DFT (LDA) gives Cd6ZnMgS3Se5 (Cm) an electron effective mass of 0.10 electron masses. DFT-PBEsol gives PbSbAsO6 (P-31c) an electron effective mass of 0.37 electron masses. DFT-PBE gives Ga6P3Sb2As (C2) (remark: doubtful: the gap is so narrow that the bands may be inverted) an electron effective mass of 0.03 electron masses. DFT-PBEsol gives Zn4Cd6S6TeSe3 (P1) an electron effective mass of 0.10 electron masses.